Relaxed structures from a DFT study of B on Ge's site in Ge4SeS3 (P-1)

They can include metastable forms and reference structures, such as a clean host or a free molecule. Learned potentials proposed many of the starting structures, and made any amorphous part.

A periodic cell (BGe71S54Se18, charge +1), relaxed in r2SCAN+rVV10:
144
Lattice="6.8548 8.5378 -10.6638 6.9353 8.5062 10.6651 10.3842 -8.4173 -10.6642" pbc="T T T"
Se 17.819 0.835 -17.597
Ge 14.697 1.169 -17.447
Ge 14.263 -0.904 -14.626
Ge 16.49 1.868 -14.602
Ge 13.103 4.744 -14.601
Ge 18.844 4.767 -14.606
Se 13.24 2.219 -14.41
S 16.632 -0.541 -14.322
S 15.464 5.091 -14.297
S 21.222 5.124 -14.318
S 11.469 -3.426 -12.251
S 13.754 -0.596 -12.262
S 10.323 2.226 -12.252
S 16.084 2.254 -12.235
S 12.587 5.055 -12.241
S 18.363 5.083 -12.239
Ge 11.372 -0.994 -11.992
Ge 10.202 4.649 -11.965
Ge 13.704 1.825 -11.915
Ge 15.969 4.678 -11.941
Ge 12.526 7.469 -11.902
Ge 18.291 7.496 -11.92
Ge 9.236 -1.619 -9.552
Ge 10.481 -7.411 -9.412
Ge 15.131 -1.643 -9.429
Ge 17.411 1.176 -9.353
Ge 8.123 3.976 -9.404
Ge 13.907 3.984 -9.41
Ge 19.672 4.032 -9.416
Ge 22.014 6.793 -9.363
Ge 12.886 -4.504 -9.322
Ge 11.643 1.11 -9.348
Ge 10.472 6.778 -9.343
Ge 16.249 6.813 -9.35
S 12.744 -2.114 -9.113
S 15.02 0.759 -9.071
S 11.529 3.527 -9.055
S 17.297 3.596 -9.071
S 13.857 6.405 -9.064
S 19.625 6.452 -9.075
S 10.37 9.203 -9.064
S 16.148 9.241 -9.062
S 21.921 9.23 -9.124
S 10.409 -4.932 -9.013
S 9.241 0.732 -9.046
S 8.077 6.395 -9.043
B 9.428 -4.245 -7.649
S 7.837 -4.908 -7.108
Se 9.784 -2.382 -7.022
S 12.138 0.622 -7.002
S 6.353 0.706 -6.998
S 5.2 6.355 -6.991
S 10.993 6.354 -6.988
S 16.772 6.41 -6.995
Se 15.548 -2.042 -6.927
Se 8.613 3.561 -6.911
Se 14.384 3.582 -6.926
Se 20.151 3.652 -6.922
Se 13.233 9.244 -6.915
Se 19.074 9.35 -6.949
Ge 12.341 -1.802 -6.759
Ge 6.496 -1.697 -6.717
Ge 8.72 1.043 -6.678
Ge 14.518 1.043 -6.698
Ge 5.339 3.947 -6.692
Ge 11.126 3.95 -6.695
Ge 16.9 3.997 -6.704
Ge 7.574 6.721 -6.674
Ge 13.371 6.713 -6.7
Ge 19.152 6.796 -6.706
Ge 9.953 9.618 -6.707
Ge 15.744 9.641 -6.7
Ge 14.228 -1.015 -3.955
Ge 5.049 1.852 -3.957
Ge 10.805 1.874 -3.965
Ge 16.6 1.91 -3.97
Ge 18.833 4.675 -3.961
Ge 15.418 7.58 -3.961
Ge 17.664 10.341 -3.96
Ge 14.249 13.217 -3.952
Ge 8.45 -1.059 -3.932
Ge 7.291 4.61 -3.946
Ge 13.054 4.633 -3.935
Ge 9.655 7.53 -3.946
Ge 11.888 10.288 -3.941
Se 10.956 -0.656 -3.753
Se 15.558 5.04 -3.766
Se 5.192 -0.675 -3.732
S 7.423 2.207 -3.659
S 13.188 2.237 -3.669
S 18.97 2.273 -3.67
Se 4.018 4.983 -3.728
Se 9.804 5.001 -3.71
S 17.792 7.933 -3.677
Se 8.623 10.654 -3.711
Se 14.394 10.689 -3.721
S 16.622 13.577 -3.659
S 12.032 7.88 -3.64
S 2.278 -0.66 -1.585
S 8.048 -0.632 -1.575
S 13.819 -0.596 -1.591
S 4.555 2.168 -1.588
S 10.324 2.181 -1.592
S 16.1 2.241 -1.598
S 6.866 5.022 -1.579
S 9.152 7.843 -1.58
S 14.932 7.889 -1.575
S 11.48 10.704 -1.575
S 13.754 13.536 -1.58
S 12.641 5.048 -1.524
Ge 2.166 1.764 -1.312
Ge 7.932 1.786 -1.298
Ge 13.713 1.812 -1.328
Ge 16.035 4.655 -1.309
Ge 6.761 7.451 -1.302
Ge 12.534 7.513 -1.276
Ge 11.362 13.126 -1.299
Ge 4.497 4.579 -1.249
Ge 10.232 4.587 -1.221
Ge 9.101 10.263 -1.23
Ge 14.885 10.317 -1.238
Ge 13.699 15.944 -1.245
Ge 13.785 4.121 0.934
Ge 11.66 1.151 1.24
Ge 10.446 6.817 1.246
Ge 5.889 1.107 1.263
Ge 8.195 3.941 1.315
Ge 12.779 9.638 1.301
S 13.807 6.474 1.521
S 5.804 3.524 1.613
S 11.526 3.585 1.561
S 8.076 6.362 1.599
S 10.396 9.228 1.597
S 12.683 12.058 1.602
S 2.948 3.493 3.687
S 8.731 3.512 3.678
Se 10.925 6.431 3.737
S 7.536 9.171 3.675
Ge 5.325 3.847 3.987
Ge 11.091 3.909 3.957
Ge 7.678 6.772 3.972
Ge 9.908 9.54 3.973
Ge 9.622 7.442 6.713
Se 6.349 7.801 6.938

A periodic cell (BGe71S54Se18, atomic moments summing to 0.5 μB), relaxed in r2SCAN+rVV10:
144
Lattice="6.8548 8.5378 -10.6638 6.9353 8.5062 10.6651 10.3842 -8.4173 -10.6642" pbc="T T T"
Se 17.832 0.841 -17.591
Ge 14.697 1.159 -17.422
Ge 14.268 -0.906 -14.63
Ge 16.498 1.866 -14.612
Ge 13.097 4.744 -14.604
Ge 18.85 4.764 -14.616
Se 13.241 2.217 -14.409
S 16.638 -0.541 -14.329
S 15.462 5.091 -14.305
S 21.225 5.119 -14.323
S 11.495 -3.43 -12.269
S 13.765 -0.6 -12.264
S 10.321 2.218 -12.254
S 16.09 2.254 -12.242
S 12.586 5.049 -12.242
S 18.365 5.078 -12.247
Ge 11.378 -1.01 -11.983
Ge 10.199 4.638 -11.962
Ge 15.974 4.677 -11.951
Ge 13.711 1.816 -11.916
Ge 12.534 7.466 -11.899
Ge 18.301 7.494 -11.922
Ge 10.521 -7.377 -9.408
Ge 9.264 -1.688 -9.435
Ge 15.115 -1.67 -9.43
Ge 11.628 1.1 -9.351
Ge 17.412 1.164 -9.357
Ge 8.134 3.962 -9.405
Ge 13.91 3.974 -9.417
Ge 19.678 4.027 -9.422
Ge 16.259 6.809 -9.355
Ge 22.03 6.812 -9.365
Ge 12.859 -4.552 -9.332
Ge 10.478 6.773 -9.346
S 10.388 -4.907 -9.121
S 12.741 -2.143 -9.107
S 9.233 0.736 -9.061
S 15.021 0.742 -9.075
S 11.534 3.523 -9.062
S 17.302 3.586 -9.075
S 13.867 6.396 -9.07
S 19.635 6.448 -9.081
S 10.375 9.196 -9.064
S 16.155 9.236 -9.066
S 21.946 9.237 -9.111
S 8.087 6.385 -9.049
B 9.473 -4.253 -7.673
S 7.839 -4.919 -7.13
Se 9.817 -2.392 -7.001
S 12.131 0.616 -7.004
S 6.362 0.709 -6.993
S 11.003 6.346 -6.993
S 5.211 6.352 -6.998
S 16.78 6.4 -7.001
Se 8.616 3.558 -6.916
Se 14.385 3.576 -6.933
Se 20.158 3.646 -6.931
Se 13.239 9.238 -6.926
Se 19.077 9.336 -6.944
Ge 12.345 -1.814 -6.747
Ge 6.5 -1.692 -6.69
Ge 8.74 1.037 -6.705
Ge 14.508 1.034 -6.705
Ge 5.35 3.943 -6.701
Ge 11.13 3.942 -6.699
Ge 16.901 3.987 -6.704
Ge 7.584 6.724 -6.682
Ge 13.38 6.706 -6.703
Ge 19.161 6.786 -6.713
Ge 9.961 9.613 -6.701
Ge 15.747 9.635 -6.702
Ge 14.229 -1.018 -3.956
Ge 5.053 1.853 -3.956
Ge 10.82 1.873 -3.968
Ge 16.593 1.904 -3.972
Ge 7.292 4.61 -3.953
Ge 13.062 4.638 -3.965
Ge 18.836 4.678 -3.97
Ge 9.653 7.53 -3.959
Ge 15.426 7.561 -3.968
Ge 11.888 10.292 -3.952
Ge 17.665 10.33 -3.962
Ge 14.249 13.209 -3.951
Ge 8.456 -1.056 -3.937
Se 10.963 -0.659 -3.752
Se 15.568 5.032 -3.756
Se 5.196 -0.676 -3.728
S 7.427 2.207 -3.659
S 13.192 2.234 -3.674
S 18.968 2.271 -3.678
Se 4.027 4.981 -3.741
Se 9.801 5.001 -3.734
S 12.027 7.889 -3.666
S 17.8 7.927 -3.675
Se 8.627 10.652 -3.713
Se 14.396 10.681 -3.729
S 16.62 13.573 -3.655
S 2.276 -0.66 -1.587
S 8.056 -0.63 -1.576
S 13.822 -0.605 -1.595
S 4.553 2.168 -1.591
S 10.337 2.185 -1.595
S 16.103 2.22 -1.608
S 6.879 5.022 -1.587
S 12.652 5.049 -1.592
S 9.162 7.838 -1.588
S 14.933 7.875 -1.595
S 11.485 10.696 -1.581
S 13.753 13.526 -1.584
Ge 2.16 1.767 -1.319
Ge 7.949 1.793 -1.299
Ge 13.717 1.817 -1.319
Ge 16.048 4.639 -1.257
Ge 6.772 7.446 -1.306
Ge 12.543 7.474 -1.31
Ge 11.365 13.118 -1.302
Ge 4.5 4.582 -1.25
Ge 10.276 4.602 -1.246
Ge 9.11 10.255 -1.233
Ge 14.88 10.289 -1.241
Ge 13.692 15.944 -1.244
Ge 11.669 1.159 1.243
Ge 13.944 4.018 1.234
Ge 10.47 6.799 1.247
Ge 5.894 1.1 1.253
Ge 8.216 3.926 1.31
Ge 12.794 9.621 1.307
S 5.82 3.514 1.601
S 11.55 3.575 1.575
S 8.096 6.349 1.59
S 13.83 6.42 1.594
S 10.406 9.216 1.591
S 12.691 12.045 1.595
S 2.954 3.477 3.681
S 8.73 3.504 3.676
Se 5.177 6.363 3.734
Se 10.932 6.417 3.741
S 7.542 9.158 3.666
Ge 11.095 3.885 3.943
Ge 5.332 3.835 3.973
Ge 7.689 6.756 3.96
Ge 9.914 9.532 3.962
Ge 9.623 7.437 6.714
Se 6.351 7.791 6.929

A periodic cell (BGe31S24Se8, charge +1), relaxed in HSE06:
64
Lattice="2.3529 -11.3034 -0.0003 -11.5463 -0.0593 -0.0006 -3.515 2.8268 -10.6645" pbc="T T T"
Ge -4.739 -4.439 -9.707
Ge -2.362 -1.658 -9.548
Ge -1.088 -7.474 -9.37
Ge -6.841 -7.422 -9.381
Ge -8.006 -1.754 -9.401
Ge -10.218 -4.625 -9.279
Ge -11.464 0.988 -9.312
Ge -5.707 1.003 -9.342
S -3.429 -7.874 -9.088
S -7.002 -4.985 -9.064
S -10.373 -2.237 -9.079
S -4.714 -2.09 -9.112
S -9.196 -7.9 -9.028
S -12.685 -5.05 -8.957
S -13.876 0.64 -9.016
S -8.096 0.654 -9.048
B -2.134 -4.273 -7.626
S -3.721 -4.941 -7.087
S -9.744 -5.045 -6.952
Se -1.784 -2.408 -7.006
S -10.946 0.54 -6.987
S -5.199 0.665 -6.978
Se -0.572 -7.767 -6.882
Se -6.273 -7.746 -6.912
Se -7.569 -2.118 -6.906
Ge -3.706 -7.4 -6.755
Ge -9.584 -7.464 -6.68
Ge -7.39 -4.641 -6.666
Ge -10.763 -1.89 -6.734
Ge -5.054 -1.735 -6.681
Ge -8.562 0.992 -6.678
Ge -2.827 1.012 -6.652
Ge -9.888 -9.569 -3.953
Ge -4.131 -9.515 -3.948
Ge -7.667 -6.789 -3.936
Ge -1.9 -6.769 -3.891
Ge -11.071 -3.892 -3.911
Ge -5.277 -3.859 -3.904
Ge -8.849 -1.14 -3.939
Ge -3.075 -1.143 -3.906
S -7.522 -9.19 -3.653
Se -10.935 -6.435 -3.731
Se -5.157 -6.383 -3.707
Se -12.114 -0.8 -3.721
Se -6.344 -0.736 -3.72
S -1.751 -9.159 -3.643
S -8.701 -3.544 -3.628
S -2.913 -3.525 -3.572
S -4.616 -9.182 -1.589
S 1.174 -9.16 -1.585
S -8.067 -6.371 -1.568
S -5.795 -3.523 -1.56
S -9.235 -0.707 -1.583
S -3.476 -0.669 -1.559
S -2.307 -6.33 -1.486
S 0.002 -3.495 -1.531
Ge -7.002 -9.59 -1.305
Ge -1.213 -9.567 -1.316
Ge -10.429 -6.808 -1.291
Ge -8.176 -3.942 -1.292
Ge -4.706 -6.78 -1.226
Ge -2.403 -3.872 -1.232
Ge -11.594 -1.128 -1.243
Ge -5.855 -1.102 -1.228

A periodic cell (BGe31S24Se8, net moment 1 μB), relaxed in HSE06:
64
Lattice="2.3529 -11.3034 -0.0003 -11.5463 -0.0593 -0.0006 -3.515 2.8268 -10.6645" pbc="T T T"
Ge -6.841 -7.402 -9.387
Ge -1.041 -7.445 -9.372
Ge -4.559 -4.517 -9.425
Ge -8.012 -1.772 -9.401
Ge -2.335 -1.743 -9.422
Ge -10.24 -4.67 -9.307
Ge -11.486 0.983 -9.32
Ge -5.697 1.013 -9.34
S -3.406 -7.865 -9.096
S -12.719 -5.026 -9.098
S -6.972 -4.983 -9.058
S -10.376 -2.262 -9.081
S -8.1 0.65 -9.059
S -9.196 -7.9 -9.038
S -4.701 -2.124 -9.043
S -13.894 0.645 -9.042
B -2.141 -4.257 -7.728
S -3.737 -4.958 -7.135
S -9.759 -5.052 -6.972
Se -1.759 -2.431 -6.996
S -10.957 0.532 -6.995
S -5.204 0.685 -6.978
Se -6.278 -7.756 -6.921
Se -0.566 -7.756 -6.891
Se -7.578 -2.124 -6.903
Ge -3.709 -7.42 -6.752
Ge -9.585 -7.458 -6.687
Ge -7.402 -4.657 -6.695
Ge -10.753 -1.906 -6.73
Ge -5.062 -1.72 -6.665
Ge -8.574 0.983 -6.698
Ge -2.823 1.017 -6.692
Ge -9.914 -9.557 -3.964
Ge -4.141 -9.501 -3.951
Ge -7.679 -6.77 -3.959
Ge -1.909 -6.741 -3.928
Ge -11.087 -3.895 -3.937
Ge -5.305 -3.845 -3.921
Ge -8.872 -1.129 -3.943
Ge -3.1 -1.112 -3.915
S -7.543 -9.174 -3.665
Se -10.938 -6.428 -3.732
Se -5.167 -6.369 -3.737
Se -12.133 -0.785 -3.736
Se -6.362 -0.725 -3.72
S -1.77 -9.139 -3.647
S -8.718 -3.525 -3.64
S -2.942 -3.497 -3.608
S -4.628 -9.164 -1.598
S 1.165 -9.164 -1.605
S -8.059 -6.351 -1.599
S -2.31 -6.314 -1.563
S -5.808 -3.513 -1.571
S -0.011 -3.502 -1.572
S -9.257 -0.69 -1.586
S -3.489 -0.657 -1.565
Ge -7.02 -9.57 -1.32
Ge -1.224 -9.54 -1.305
Ge -10.432 -6.803 -1.256
Ge -8.192 -3.937 -1.298
Ge -2.406 -3.893 -1.277
Ge -11.618 -1.142 -1.251
Ge -4.686 -6.751 -1.245
Ge -5.859 -1.096 -1.23

A periodic cell (BGe31S24Se8, charge -1), relaxed in HSE06:
64
Lattice="2.3529 -11.3034 -0.0003 -11.5463 -0.0593 -0.0006 -3.515 2.8268 -10.6645" pbc="T T T"
Ge -6.913 -7.277 -9.396
Ge -7.994 -1.788 -9.372
Ge -12.515 -7.597 -9.314
Ge -10.135 -4.727 -9.257
Ge -4.171 -4.363 -9.339
Ge -2.412 -2.127 -9.338
Ge -11.605 1.023 -9.337
Ge -5.675 1.002 -9.316
S -3.361 -7.873 -9.089
S -12.595 -5.138 -9.113
S -7.15 -4.946 -9.08
S -10.354 -2.306 -9.084
S -8.086 0.644 -9.073
S -13.942 0.759 -9.06
S -9.242 -7.865 -9.021
S -4.79 -2.063 -9.021
B -2.262 -4.147 -8.024
S -3.678 -4.977 -7.065
S -10.972 0.54 -7.026
S -5.207 0.695 -6.956
Se -6.283 -7.737 -6.944
S -9.812 -5.046 -6.898
Se -1.73 -2.458 -6.932
Se -7.595 -2.12 -6.872
Se -0.58 -7.755 -6.82
Ge -3.702 -7.425 -6.766
Ge -7.427 -4.681 -6.752
Ge -10.761 -1.892 -6.756
Ge -9.605 -7.451 -6.666
Ge -5.084 -1.705 -6.651
Ge -8.595 1.005 -6.739
Ge -2.791 1.005 -6.745
Ge -9.897 -9.578 -3.993
Ge -4.139 -9.494 -3.955
Ge -7.655 -6.781 -3.989
Ge -1.903 -6.733 -3.927
Ge -11.078 -3.907 -3.928
Ge -5.322 -3.834 -3.902
Ge -8.873 -1.136 -3.938
Ge -3.112 -1.095 -3.905
S -7.526 -9.188 -3.673
Se -10.926 -6.439 -3.695
Se -5.153 -6.361 -3.728
Se -12.14 -0.799 -3.728
Se -6.365 -0.72 -3.706
S -1.775 -9.131 -3.638
S -8.714 -3.529 -3.617
S -2.964 -3.48 -3.595
S -4.628 -9.16 -1.597
S 1.191 -9.205 -1.635
S -8.023 -6.372 -1.624
S -2.3 -6.306 -1.568
S -5.819 -3.505 -1.55
S -0.016 -3.512 -1.574
S -9.257 -0.691 -1.579
S -3.499 -0.639 -1.553
Ge -7.025 -9.563 -1.313
Ge -1.222 -9.522 -1.287
Ge -8.199 -3.948 -1.264
Ge -2.402 -3.892 -1.27
Ge -10.355 -6.876 -1.242
Ge -4.663 -6.744 -1.225
Ge -11.615 -1.162 -1.225
Ge -5.867 -1.084 -1.196

A periodic cell (BGe31S24Se8, charge +1), relaxed in DD-RSH-CAM:
64
Lattice="2.3529 -11.3034 -0.0003 -11.5463 -0.0593 -0.0006 -3.515 2.8268 -10.6645" pbc="T T T"
Ge -4.738 -4.442 -9.717
Ge -2.363 -1.658 -9.559
Ge -1.089 -7.474 -9.381
Ge -6.842 -7.422 -9.389
Ge -8.009 -1.754 -9.411
Ge -10.217 -4.627 -9.283
Ge -11.462 0.986 -9.317
Ge -5.706 1.001 -9.348
S -3.431 -7.875 -9.089
S -7.006 -4.985 -9.068
S -10.376 -2.238 -9.081
S -4.715 -2.091 -9.114
S -8.097 0.655 -9.052
S -9.197 -7.9 -9.03
S -12.688 -5.048 -8.966
S -13.876 0.642 -9.02
B -2.133 -4.276 -7.628
S -3.72 -4.942 -7.088
Se -1.784 -2.41 -7.004
S -10.946 0.54 -6.985
S -5.199 0.665 -6.977
Se -0.574 -7.763 -6.882
Se -6.273 -7.742 -6.911
S -9.745 -5.045 -6.95
Se -7.572 -2.116 -6.906
Ge -3.7 -7.4 -6.75
Ge -9.581 -7.466 -6.676
Ge -7.389 -4.643 -6.662
Ge -10.759 -1.892 -6.728
Ge -5.051 -1.737 -6.676
Ge -8.561 0.991 -6.675
Ge -2.826 1.012 -6.649
Ge -9.89 -9.568 -3.956
Ge -4.133 -9.513 -3.951
Ge -7.67 -6.788 -3.941
Ge -1.903 -6.768 -3.897
Ge -11.073 -3.89 -3.915
Ge -5.279 -3.856 -3.906
Ge -8.851 -1.14 -3.943
Ge -3.077 -1.142 -3.911
S -7.523 -9.19 -3.655
Se -10.933 -6.438 -3.732
Se -5.156 -6.384 -3.707
Se -12.112 -0.803 -3.72
Se -6.341 -0.738 -3.719
S -1.751 -9.159 -3.644
S -8.701 -3.544 -3.629
S -2.913 -3.526 -3.572
S -4.614 -9.182 -1.585
S 1.176 -9.161 -1.58
S -8.064 -6.372 -1.565
S -5.794 -3.524 -1.555
S -9.232 -0.706 -1.58
S -3.474 -0.669 -1.556
S -2.306 -6.329 -1.484
S 0.004 -3.495 -1.526
Ge -7.003 -9.587 -1.3
Ge -1.215 -9.566 -1.311
Ge -10.428 -6.807 -1.284
Ge -8.178 -3.941 -1.285
Ge -4.706 -6.78 -1.216
Ge -2.404 -3.869 -1.225
Ge -11.592 -1.127 -1.234
Ge -5.854 -1.101 -1.217

A periodic cell (BGe31S24Se8, net moment 1 μB), relaxed in DD-RSH-CAM:
64
Lattice="2.3529 -11.3034 -0.0003 -11.5463 -0.0593 -0.0006 -3.515 2.8268 -10.6645" pbc="T T T"
Ge -6.841 -7.403 -9.396
Ge -1.044 -7.449 -9.383
Ge -4.559 -4.518 -9.441
Ge -8.013 -1.772 -9.411
Ge -2.334 -1.742 -9.437
Ge -10.234 -4.668 -9.313
Ge -11.483 0.98 -9.324
Ge -5.696 1.01 -9.346
S -3.409 -7.865 -9.1
S -12.725 -5.021 -9.099
S -6.971 -4.981 -9.061
S -10.379 -2.26 -9.084
S -8.102 0.652 -9.064
S -9.198 -7.9 -9.042
S -4.703 -2.124 -9.049
S -13.895 0.644 -9.046
B -2.143 -4.259 -7.726
S -3.738 -4.96 -7.133
S -9.759 -5.051 -6.972
Se -1.758 -2.435 -6.991
S -10.957 0.532 -6.992
S -5.207 0.685 -6.976
Se -6.28 -7.752 -6.922
Se -0.569 -7.755 -6.892
Se -7.581 -2.121 -6.903
Ge -9.582 -7.46 -6.685
Ge -3.706 -7.428 -6.748
Ge -7.399 -4.658 -6.688
Ge -10.744 -1.907 -6.724
Ge -5.059 -1.723 -6.659
Ge -8.573 0.982 -6.695
Ge -2.823 1.014 -6.687
Ge -9.917 -9.556 -3.966
Ge -4.143 -9.499 -3.952
Ge -7.68 -6.769 -3.963
Ge -1.913 -6.74 -3.931
Ge -11.089 -3.893 -3.94
Ge -5.308 -3.843 -3.923
Ge -8.875 -1.128 -3.946
Ge -3.104 -1.111 -3.917
S -7.544 -9.174 -3.667
Se -10.936 -6.431 -3.738
Se -5.164 -6.37 -3.739
Se -12.132 -0.787 -3.736
Se -6.36 -0.727 -3.72
S -1.771 -9.139 -3.649
S -8.718 -3.525 -3.641
S -2.943 -3.497 -3.61
S -4.627 -9.164 -1.592
S 1.167 -9.163 -1.599
S -8.057 -6.352 -1.596
S -2.307 -6.314 -1.558
S -5.808 -3.514 -1.565
S -0.009 -3.503 -1.567
S -9.254 -0.69 -1.581
S -3.486 -0.657 -1.56
Ge -7.021 -9.568 -1.314
Ge -1.225 -9.538 -1.299
Ge -10.434 -6.799 -1.254
Ge -8.195 -3.934 -1.292
Ge -2.407 -3.89 -1.272
Ge -4.685 -6.749 -1.235
Ge -11.616 -1.141 -1.241
Ge -5.858 -1.095 -1.219

A periodic cell (BGe31S24Se8, charge -1), relaxed in DD-RSH-CAM:
64
Lattice="2.3529 -11.3034 -0.0003 -11.5463 -0.0593 -0.0006 -3.515 2.8268 -10.6645" pbc="T T T"
Ge -6.912 -7.277 -9.406
Ge -7.996 -1.788 -9.383
Ge -12.516 -7.6 -9.323
Ge -10.132 -4.729 -9.263
Ge -4.181 -4.367 -9.346
Ge -2.411 -2.12 -9.345
Ge -11.603 1.019 -9.343
Ge -5.673 1 -9.322
S -3.363 -7.873 -9.091
S -12.6 -5.134 -9.122
S -7.148 -4.942 -9.084
S -10.356 -2.307 -9.086
S -8.088 0.646 -9.078
S -13.944 0.754 -9.063
S -9.241 -7.867 -9.025
S -4.793 -2.063 -9.026
B -2.262 -4.15 -8.023
S -3.677 -4.978 -7.064
S -10.972 0.539 -7.025
S -5.209 0.695 -6.955
Se -6.283 -7.733 -6.945
S -9.813 -5.047 -6.898
Se -1.731 -2.459 -6.93
Se -7.598 -2.118 -6.873
Se -0.581 -7.753 -6.821
Ge -3.696 -7.427 -6.76
Ge -10.758 -1.895 -6.75
Ge -9.602 -7.453 -6.661
Ge -7.427 -4.681 -6.747
Ge -8.595 1.005 -6.737
Ge -2.792 1.003 -6.741
Ge -5.082 -1.708 -6.646
Ge -9.899 -9.577 -3.996
Ge -4.142 -9.493 -3.958
Ge -7.657 -6.78 -3.993
Ge -1.906 -6.732 -3.931
Ge -11.079 -3.906 -3.931
Ge -5.325 -3.832 -3.903
Ge -8.875 -1.135 -3.942
Ge -3.115 -1.094 -3.907
S -7.526 -9.187 -3.675
Se -10.925 -6.442 -3.695
Se -5.15 -6.363 -3.729
Se -12.138 -0.802 -3.727
Se -6.363 -0.723 -3.705
S -1.776 -9.131 -3.642
S -8.714 -3.529 -3.618
S -2.965 -3.48 -3.597
S -4.626 -9.161 -1.592
S 1.193 -9.206 -1.63
S -8.02 -6.372 -1.622
S -2.297 -6.306 -1.565
S -0.013 -3.514 -1.57
S -9.253 -0.69 -1.575
S -5.818 -3.506 -1.543
S -3.496 -0.638 -1.548
Ge -7.026 -9.561 -1.309
Ge -1.224 -9.52 -1.282
Ge -8.201 -3.945 -1.258
Ge -2.402 -3.889 -1.266
Ge -10.353 -6.876 -1.234
Ge -4.662 -6.743 -1.215
Ge -11.613 -1.162 -1.216
Ge -5.865 -1.083 -1.185
